Simulation summary

With r2SCAN meta-GGA, we obtain for the P21/c monoclinic phase of HfO2 with Ti dopants occupying 6.25% of cation sites (epitaxially strained to the (001) plane of the polar phase at +3% biaxial strain, in its own lowest-energy orientation, single Hf30Ti2O64 SQS) (remark: not checked against measurements) a pseudocubic short-axis length of 5.071 angstrom, an intermediate pseudocubic lattice constant of 5.161 angstrom and a long-axis lattice parameter of the pseudocubic cell of 5.399 angstrom. Calculations on monoclinic (P21/c) Hf0.5Zr0.5O2 with Gd on 6.25% of the cation sites and compensating vacancies on 1.56% of the O sites (clamped to the polar phase's (001) plane at +1% biaxial strain, in its own lowest orientation, one quasi-random Hf15Zr15Gd2O63 cell) with DFT-LDA (remark: not checked against measurements) yield a pseudocubic short-axis length of 5.065 angstrom, an intermediate pseudocubic lattice constant of 5.216 angstrom and a long-axis lattice parameter of the pseudocubic cell of 5.265 angstrom. With DFT-LDA, we obtain for orthorhombic Pbcn Hf0.5Zr0.5O2 (cell and ions relaxed to zero stress, single Hf16Zr16O64 SQS cell) a pseudocubic short-axis length of 4.946 angstrom, an intermediate pseudocubic lattice constant of 5.132 angstrom and a long-axis lattice parameter of the pseudocubic cell of 5.583 angstrom. Calculations on 12.5 cation% Ge-substituted m-phase ZrO2 (P21/c) with sequential dopant filling of contiguous cation layers stacked along the a direction of the polar phase (unstrained Zr28Ge4O64 supercell) with DFT-LDA (remark: not checked against measurements) yield a pseudocubic short-axis length of 5.076 angstrom, an intermediate pseudocubic lattice constant of 5.076 angstrom and a long-axis lattice parameter of the pseudocubic cell of 5.268 angstrom. Calculations on t-Hf0.5Zr0.5O2 (space group P42/nmc) with 6.25% Al on cation sites, 1.56% compensating V_O and 1.56% uncompensated V_O, each per O site (cell and ions relaxed to zero stress, single Hf15Zr15Al2O62 SQS cell) with r²SCAN+rVV10 (remark: not checked against measurements) yield a pseudocubic short-axis length of 5.043 angstrom, an intermediate pseudocubic lattice constant of 5.046 angstrom and a long-axis lattice parameter of the pseudocubic cell of 5.171 angstrom. Calculations on the P21/c monoclinic phase of ZrO2 with La dopants at 6.25% of cation sites and charge-neutralizing O vacancies at 1.56% of sites (epitaxially strained to the (001) plane of the polar phase at 0% biaxial strain, in its own lowest-energy orientation, single Zr30La2O63 SQS) with DFT-LDA (remark: not checked against measurements) yield a pseudocubic short-axis length of 5.041 angstrom, an intermediate pseudocubic lattice constant of 5.239 angstrom and a long-axis lattice parameter of the pseudocubic cell of 5.246 angstrom. With DFT (PBEsol), we obtain for the tetragonal (P42/nmc) phase of Hf0.5Zr0.5O2 doped with La on 6.25% of cation sites, with 1.56% of the O sites vacant for charge compensation (epitaxially strained to the (111) plane of the polar phase at -3% biaxial strain, in its own lowest-energy orientation, single Hf15Zr15La2O63 SQS) (remark: not checked against measurements; the tetragonal cell is distorted, and is tetragonal only on average) a pseudocubic short-axis length of 5.146 angstrom, an intermediate pseudocubic lattice constant of 5.154 angstrom and a long-axis lattice parameter of the pseudocubic cell of 5.297 angstrom. With r2SCAN meta-GGA, we obtain for the P21/c monoclinic phase of ZrO2 with Ba dopants at 3.12% of cation sites and charge-neutralizing O vacancies at 1.56% of sites (epitaxially strained to the (001) plane of the polar phase at -3% biaxial strain, in its own lowest-energy orientation, single Zr31BaO63 SQS) (remark: not checked against measurements) a pseudocubic short-axis length of 4.922 angstrom, an intermediate pseudocubic lattice constant of 5.149 angstrom and a long-axis lattice parameter of the pseudocubic cell of 5.446 angstrom.